Au2GeSeS2 (space group Cmc21) by r²SCAN+rVV10 → crystallographic density Dx 7.15 g/cm3, formation energy with respect to competing phases 67 meV/atom, cohesive energy Ec 3.59 eV/atom
YMoC2 (space group Pnma) by PBEsol → crystallographic density Dx 6.84 g/cm3, formation energy with respect to competing phases 37 meV/atom, density of states at the Fermi energy 0.38 per eV per atom
NiTh4Ge8 (space group Pmm2, #25) by r2SCAN → crystallographic density Dx 9.08 g/cm3, formation energy with respect to competing phases 12 meV/atom, cohesive energy Ec 5.26 eV/atom, density of states at the Fermi energy 0.30 per eV per atom
GeV4Te4S4 (space group F-43m, #216) by r2SCAN → crystallographic density Dx 4.86 g/cm3, formation energy with respect to competing phases 68 meV/atom, cohesive energy Ec 4.11 eV/atom
AgBaAs (space group P6_3/mmc, #194) by r2SCAN → crystallographic density Dx 6.37 g/cm3, formation energy with respect to competing phases -79 meV/atom, cohesive energy Ec 3.53 eV/atom
Ni2GeP (space group Pbcm, #57) by r2SCAN → crystallographic density Dx 7.08 g/cm3, formation energy with respect to competing phases 30 meV/atom, cohesive energy Ec 4.51 eV/atom, density of states at the Fermi energy 0.48 per eV per atom
AlMgCaNaSi4O12 (space group C2, #5) by r2SCAN → crystallographic density Dx 3.31 g/cm3, formation energy with respect to competing phases 3 meV/atom, cohesive energy Ec 6.16 eV/atom
GaMgPr (space group P-62m, #189) by r2SCAN → crystallographic density Dx 5.27 g/cm3, formation energy with respect to competing phases -54 meV/atom, density of states at the Fermi energy 0.12 per eV per atom
HgRbAs (space group P6_3/mmc, #194) by r²SCAN+rVV10 → crystallographic density Dx 6.37 g/cm3, formation energy with respect to competing phases -34 meV/atom, cohesive energy Ec 1.99 eV/atom, density of states at the Fermi energy 0.03 per eV per atom
Al4SiC4 (space group P6_3mc, #186) by r²SCAN+rVV10 → crystallographic density Dx 3.04 g/cm3, formation energy with respect to competing phases 51 meV/atom, cohesive energy Ec 5.82 eV/atom [lab value: density 3.03 g/cm³ (hexagonal)]
Cs2SiO2S (space group C2/m, #12) by r²SCAN+rVV10 → crystallographic density Dx 3.84 g/cm3, formation energy with respect to competing phases 73 meV/atom, cohesive energy Ec 4.68 eV/atom
Dy4NiZn (space group F-43m) by r2SCAN → crystallographic density Dx 8.95 g/cm3, formation energy with respect to competing phases 2 meV/atom, density of states at the Fermi energy 0.77 per eV per atom